Compound & Space group & Functional & Result & measured \\
\hline
V$_2$OF$_3$ & P2$_1$ & r²SCAN+U & largest site-resolved magnetic moment 2.00 μ_B; magnetisation μ$_{0M}$ 0.83 T; energy change from FM to the most stable non-FM ordering 3 meV per magnetic atom & - \\
Ag$_2$HgBr$_4$ & Cmmm & HSE06 hybrid DFT & computed E$_g$^dir 1.78 eV & - \\
YPd$_2$Ga & Pnma & DFT (PBE) & ΔH$_f$ -0.89 eV atom⁻¹ & - \\
CaHgHf$_2$O$_6$ & Pmn2$_1$ & r²SCANh & ΔH$_f$ -3.02 eV atom⁻¹ & - \\
Rb7Fe2F11 & Cmmm & r²SCAN+U & theoretical density 3.96 g cm⁻³; E$_{compound}$ − E$_{competing}$ phases 51 meV/atom & - \\
ScIr$_3$B(110) & Pm$\bar{3}$m & r2SCAN meta-GGA & surface formation energy 2.44 J m⁻² & - \\
SrPb2WO6 & P21/c & DFT (PBE) & ΔH$_f$ -1.95 eV atom⁻¹ & - \\
AgYS$_2$ & I4$_1$md & DFT (PBE) & cell volume per atom 22.3 Å³/atom & - \\
Ca(BrO3)2 & Fdd2 & r2SCAN meta-GGA & ΔH$_f$ -0.69 eV atom⁻¹ & Ca(BrO3)2 (phase not stated): formation enthalpy = -685.8 kJ/mol (298.15 K) \\
FeB-type HfSi & Pnma & r2SCAN meta-GGA & theoretical density 10.14 g cm⁻³; E$_{compound}$ − E$_{competing}$ phases -84 meV/atom; cohesive energy 6.37 eV atom⁻¹; density of states at the Fermi energy 0.19 per eV per atom & density = 10.27 g/cm³ (FeB type) \\
TiNiIn$_2$ & Cmcm & r2SCAN meta-GGA & ΔH$_f$ -0.15 eV atom⁻¹ & - \\
TiMoBe4 & P-3m1 & r2SCAN meta-GGA & cell volume per atom 10.7 Å³/atom & - \\